With HSE06 hybrid DFT, we obtain for a neutral silver vacancy defect in silver indium nickel fluoride (Ag<sub>2</sub>InNiF<sub>8</sub>) (space group P2/m, No. 10) (24-atom supercell, elemental reference states) (remark: doubtful: it includes the strain energy of another functional's geometry) a ΔE<sub>f</sub> of 2.32 eV. Calculations on a neutral In-on-Ga antisite in Hf4InGa (space group P4/mcc) (24-atom cell, from the pure elements) with r²SCAN+rVV10 (remark: doubtful: it includes the strain energy of another functional's geometry) yield a ΔE<sub>f</sub> of 1.10 eV. Calculations on a neutral palladium vacancy defect (11-fold site) in MgPd<sub>5</sub>Ga intermetallic (space group P4/mmm, No. 123) (28-atom supercell, elemental reference states) with mBEEF (remark: doubtful: it includes the strain energy of another functional's geometry) yield a ΔE<sub>f</sub> of 1.19 eV. With HSE06 hybrid DFT, we obtain for neutral phosphorus on the indium site (site 1 of 3) in ordered In<sub>0.875</sub>Al<sub>0.125</sub>P (space group Fmm2, No. 42) (32-atom supercell, elemental reference states) (remark: doubtful: it includes the strain energy of another functional's geometry) a ΔE<sub>f</sub> of 2.88 eV. Calculations on a neutral chlorine vacancy defect (1-fold site) in iron chloride (FeCl<sub>4</sub>) (space group Cmmm, No. 65) (supercell of 40 atoms, under iron-rich conditions) with rVV10 yield a ΔE<sub>f</sub> of -0.32 eV. With DFT (PBEsol), we obtain for neutral selenium on the sulfur site (site 2 of 5) in Cd<sub>2</sub>Zn<sub>6</sub>S<sub>5</sub>Se<sub>3</sub> (space group P3m1, No. 156) (48-atom supercell, elemental reference states) a ΔE<sub>f</sub> of 0.25 eV. With optB88-vdW, we obtain for a neutral mercury vacancy defect in rubidium palladium mercury chloride (Rb<sub>2</sub>PdHg<sub>2</sub>Cl<sub>8</sub>) (space group C2/m, No. 12) (26-atom supercell, elemental reference states) a ΔE<sub>f</sub> of 2.31 eV. With HSE06 hybrid DFT, we obtain for a neutral bismuth vacancy defect (site 3 of 3) in bismuth sulfide (Bi<sub>2</sub>S<sub>3</sub>) (space group P-1, No. 2) (supercell of 30 atoms, under sulfur-rich conditions) (remark: doubtful: it includes the strain energy of another functional's geometry) a ΔE<sub>f</sub> of 2.05 eV. Calculations on a neutral H interstitial in Y2GaSi2 (space group P4/mbm) (30-atom cell, from the pure elements) with r2SCAN meta-GGA yield a ΔE<sub>f</sub> of 0.28 eV. With OFR2, we obtain for a neutral platinum self-interstitial in sudovikovite (PtSe<sub>2</sub>) (supercell of 27 atoms, under selenium-rich conditions) (remark: doubtful: it includes the strain energy of another functional's geometry) a ΔE<sub>f</sub> of 3.07 eV. Calculations on a neutral In vacancy in Sn2In3AuS8 (space group R3m) (28-atom cell, from the pure elements) with HSE06 hybrid DFT (remark: doubtful: it includes the strain energy of another functional's geometry) yield a ΔE<sub>f</sub> of 2.45 eV. Calculations on neutral aluminum on the tantalum site (site 4 of 4) in zirconium tantalum aluminum carbide (Zr<sub>2</sub>Ta<sub>2</sub>AlC<sub>3</sub>) (space group P3m1, No. 156) (48-atom supercell, elemental reference states) with r²SCAN+SOC yield a ΔE<sub>f</sub> of 2.45 eV.